r²SCAN+rVV10 gives tetragonal (P42/nmc) HfO2 with Al on 6.25% of the cation sites and Ta on 6.25% of the cation sites (stress-free, one quasi-random Hf28Al2Ta2O64 cell) (remark: this method missed its lab check; the tetragonal cell is distorted, and is tetragonal only on average) an E − E_Pca2_1 of 27.0 meV per formula unit.

PBEsol predicts that tetragonal (P42/nmc) HfO2 with La on 12.5% of the cation sites and Ta on 12.5% of the cation sites (stress-free, one quasi-random Hf24La4Ta4O64 cell) (remark: the same calculation in r2SCAN+rVV10 missed its lab check; the polar phase is strongly distorted; the tetragonal cell is distorted, and is tetragonal only on average) has an E − E_Pca2_1 of 0.7 meV per formula unit.

r2SCAN predicts that Fe-substituted Pbca ZrO2 (antipolar orthorhombic), Fe/(all cations) = 12.5%, compensating O vacancy site fraction = 3.12% (stress-free, one quasi-random Zr28Fe4O62 cell) (remark: not checked against measurements) has an E − E_Pca2_1 of 13.0 meV per formula unit.

HSE06 on r²SCAN+rVV10 geometries predicts that monoclinic HfO2, space group P21/c, with Ti substituted on 9.38% of the cation sublattice (stress-free, one quasi-random Hf29Ti3O64 cell) (remark: not checked against measurements) has an E − E_Pca2_1 of -72.9 meV per formula unit.

LDA predicts that Hf0.5Zr0.5O2:Ca,W (6.25 and 6.25 cat%, respectively) in the monoclinic P21/c phase (stress-free, one quasi-random Hf14Zr14Ca2W2O64 cell) (remark: not checked against measurements) has an E − E_Pca2_1 of -33.5 meV per formula unit.

HSE06 on r²SCAN+rVV10 geometries gives the nonpolar Pbcn phase of HfO2 with 12.5% cation-site Al and 6.25% anion-site F substitution (stress-free, one quasi-random Hf28Al4O60F4 cell) (remark: not checked against measurements; a more distorted form of the stress-free polar phase is lower) an E − E_Pca2_1 of -56.5 meV per formula unit.

LDA gives antipolar orthorhombic (Pbca) HfO2 with Ti on 18.8% of the cation sites (stress-free, one quasi-random Hf26Ti6O64 cell) (remark: not checked against measurements) an E − E_Pca2_1 of -13.3 meV per formula unit.

PBEsol predicts that Gd-substituted Pbca ZrO2 (antipolar orthorhombic), Gd/(all cations) = 12.5%, compensating O vacancy site fraction = 3.12% (stress-free, one quasi-random Zr28Gd4O62 cell) (remark: not checked against measurements; a more distorted form of the stress-free polar phase is lower) has an E − E_Pca2_1 of -12.8 meV per formula unit.

HSE06 on r²SCAN+rVV10 geometries gives lanthanum-doped tetragonal HfO2 (space group P42/nmc) with La on 6.25% of its cation sites and compensating vacancies on 1.56% of its O sites (stress-free, one quasi-random Hf30La2O63 cell) (remark: the same calculation in r2SCAN+rVV10 missed its lab check; the tetragonal cell is distorted, and is tetragonal only on average) an E − E_Pca2_1 of 27.6 meV per formula unit.

r2SCAN predicts that P21/c-phase ZrO2 with 6.25% of cation sites La, 6.25% of cation sites Gd and 3.12% of O sites vacant to compensate charge (stress-free, one quasi-random Zr28La2Gd2O62 cell) (remark: not checked against measurements; the polar phase is strongly distorted) has an E − E_Pca2_1 of -13.7 meV per formula unit.

r²SCAN+rVV10 gives Hf0.5Zr0.5O2:Y,Gd (antipolar Pbca, Y = 6.25% of cations, Gd = 6.25% of cations, compensating V_O = 3.12% of O sites) (stress-free, one quasi-random Hf14Zr14Y2Gd2O62 cell) (remark: not checked against measurements) an E − E_Pca2_1 of -2.8 meV per formula unit.

HSE06 on r²SCAN+rVV10 geometries gives tetragonal P42/nmc HfO2 with Sc and Nb substituting 3.12% and 3.12% of the cations, respectively (stress-free, one quasi-random Hf30ScNbO64 cell) (remark: the same calculation in r2SCAN+rVV10 missed its lab check) an E − E_Pca2_1 of 69.6 meV per formula unit.

HSE06 on r²SCAN+rVV10 geometries gives monoclinic (P21/c) ZrO2 with Gd on 6.25% of the cation sites and Nb on 6.25% of the cation sites (stress-free, one quasi-random Zr28Gd2Nb2O64 cell) (remark: not checked against measurements) an E − E_Pca2_1 of -51.0 meV per formula unit.

PBEsol predicts that Al,Sc-codoped t-HfO2 (P42/nmc) with 6.25% Al and 6.25% Sc on the cation sublattice and 3.12% of O sites vacant for charge compensation (stress-free, one quasi-random Hf28Al2Sc2O62 cell) (remark: the same calculation in r2SCAN+rVV10 missed its lab check; the tetragonal cell is distorted, and is tetragonal only on average) has an E − E_Pca2_1 of -17.6 meV per formula unit.

r2SCAN gives non-polar orthorhombic (Pbcn) HfO2 with Zr on 50% of the cation sites, with the dopants filling adjacent cation planes in turn, normal to the polar phase's a axis (stress-free, Hf16Zr16O64 cell) (remark: not checked against measurements) an E − E_Pca2_1 of 47.2 meV per formula unit.

r²SCAN+rVV10 predicts that La,Gd-codoped t-ZrO2 (P42/nmc) with 3.12% La and 3.12% Gd on the cation sublattice and 1.56% of O sites vacant for charge compensation (stress-free, one quasi-random Zr30LaGdO63 cell) (remark: this method missed its lab check) has an E − E_Pca2_1 of 0.7 meV per formula unit.